According to DFT-r2SCAN, S26TaV13 (#147) (remark: the magnetic order is undecided) has a net magnetization of 0.43 μ_B/atom.
At the r2SCAN+rVV10 level, GaInO5Ti (#62) shows a net magnetization of 0.00 μ_B/atom.
According to r2SCAN+U, WO3 (Pnma) has a net magnetization of 0.00 μ_B/atom.
According to DFT-r2SCAN, B7Be3N7Te3 (#1) has a net magnetization of 0.00 μ_B/atom.
At the DFT-r2SCAN level, Au3KTe4 (#223) shows a net magnetization of 0.00 μ_B/atom.
According to DFT-HSE06, strontium hydrogen phosphate (SrHPO4) (#1) has a net magnetization of 0.00 μ_B/atom.
According to DFT-r2SCAN, Rh5IrAs3 (Imm2) has a net magnetization of 0.00 μ_B/atom.
According to DFT-PBEsol, BaLa4Cu4Au (Cmcm) has a net magnetization of 0.00 μ_B/atom.
At the r2SCAN+rVV10 level, MgCdBe2Te4 (Pc) shows a net magnetization of 0.00 μ_B/atom.
At the DFT-r2SCAN level, MgTaN2 (I41/amd) shows a net magnetization of 0.00 μ_B/atom.
At the DFT-r2SCAN level, Ru4Sn13Sr3 (#223) shows a net magnetization of 0.00 μ_B/atom.
At the DFT-r2SCAN level, Ir9ThY2 (#166) shows a net magnetization of 0.00 μ_B/atom.